According to r2SCAN meta-GGA, the (112) face of Br2 Cu3 O4 Sr2 [I4/mmm, #139] (terminated by Cu2O2 over Sr, from the bulk band edges) has an ionisation energy of 4.48 eV.
At the r²SCAN+rVV10 with HSE06 band edges level, Se on Ge's site in K4GeSe4 [P-43n] (site 2a at 0 0 0) shows a ZPL energy for hole capture by the -1 charge state of 2.34 eV, a structural relaxation energy after a defect of charge -1 captures a hole of 0.99 eV, a ⟨ħω⟩ (h⁺ capture, initial q = -1) of 15 meV, a lower limit on the Huang–Rhys factor for hole capture by a center of charge -1 of 64.7, a classical nonradiative hole-trapping barrier (defect charge -1 before capture) of 0.46 eV and a photoluminescence peak energy for radiative recombination of a valence-band hole with the defect in charge state -1 of 1.35 eV.
According to r²SCAN with HSE06 band edges, a N vacancy (V(N)) in Ca2 N2 Zn1 [I4/mmm, #139] (remark: further charges may be stable) has an ε(+1/0) − E_v of 1.56 eV and an E_c − ε(+1/0) of 0.08 eV.
According to r²SCAN+rVV10, P1 S4 Y1 [P-1, #2] has an energy of exfoliation of 14.3 meV/Å^2, an energy of exfoliation of 49 meV/atom, an ionization potential (IP) of the isolated layer of 6.86 eV and an electron affinity of an isolated layer of 4.24 eV.
At the r²SCAN+U level, a configurationally random alloy of Ba3Mn1.5V0.5O8 [R-3m, #166] shows an atomic volume of 15.7 Å³/atom.
At the r2SCAN meta-GGA level, the (100) surface of BaUTiO6 [P21/c] (ending in Ba over O) shows a mean of the two principal surface stresses (tension positive) of -1.0 N/m.
At the r2SCAN meta-GGA level, a dilute F solute on P's site in ErP [Fm-3m] (remark: with a chemical potential of -3.74 eV for the replaced atom) shows a ΔH_sol (elemental solute reference) of -6.04 eV.
According to r2SCAN meta-GGA, the (100) face of t-HfO2 (terminated by HfO2 over HfO2) has a surface energy per unit area of 1.47 J/m2.
According to r2SCAN meta-GGA, the (010) face of Al1 C1 Nb3 [Cmcm, #63] (terminated by Al over 2 Nb) has a surface energy per unit area of 2.48 J/m2.
According to r²SCAN+rVV10, a neutral As vacancy (V(As)) in CuAu-ordered GaSb0.5As0.5 (under arsenic-rich conditions) has a ΔE_f of 3.40 eV.
At the r2SCAN meta-GGA level, the (110) face of H1 K1 [Fm-3m, #225] (terminated by a half-occupied layer of H1 K1 over H1 K1) shows an energy of filled surface states above the top of the valence band of 0.13 eV and a mean of the two principal surface stresses (tension positive) of 0.1 N/m.
According to r2SCAN meta-GGA, the (100) face of sinhalite (MgAlBO4) (terminated by Mg over 2 O) has an out-of-plane displacement of outer magnesium atoms (positive away from the slab centre) of -0.46 Å.